crystal  space group  system  method  remark  result
θ-Al2O3  C2/m  Al vacancy adjacent to a Hf substitutional on Al, charge +1, spin 3/2, on the Al site with 4 O at a mean 1.77 Å and the Al site with 4 O at a mean 1.77 Å, about Cs symmetry, nucleus: O with 3 Al at 1.77 to 1.97 Å, 3.81 Å from the atom with the most spin  DD-PBE0 on HSE06 geometries  the ground state is unsure  isotropic ¹⁷O hyperfine coupling a -17.6 MHz; axial ¹⁷O hyperfine coupling b (A∥ = a + 2b) -11.1 MHz; quadrupole coupling eQVzz/h of ¹⁷O 0.46 MHz; net spin on the atom (in its Voronoi cell) 0.187 electrons
monoclinic HfO2  P21/c  Nb substitutional on Hf adjacent to a La substitutional on Hf, charge -1, spin 1/2, about C1 symmetry, nucleus: O with 3 Hf at 2.07 to 2.32 Å, 1 Nb at 2.27 Å and 1 O at 2.37 Å, 2.27 Å from the atom with the most spin  r2SCAN on HSE06 geometries  in a test radical the isotropic part was over 25% off the all-electron value  isotropic ¹⁷O hyperfine coupling a -2.83 MHz; axial ¹⁷O hyperfine coupling b (A∥ = a + 2b) -2.99 MHz
monoclinic ZrO2  P21/c  Nb on Zr's site next to interstitial F, charge +1, spin 1/2, about C1 symmetry, nucleus: O with 1 F at 2.11 Å, 3 Zr at 2.20 to 2.25 Å and 1 O at 2.25 Å, with the most spin  r2SCAN on HSE06 geometries  a lower, rearranged state exists; in a test radical the isotropic part was over 25% off the all-electron value  isotropic ¹⁷O hyperfine coupling a -103 MHz; axial ¹⁷O hyperfine coupling b (A∥ = a + 2b) -111 MHz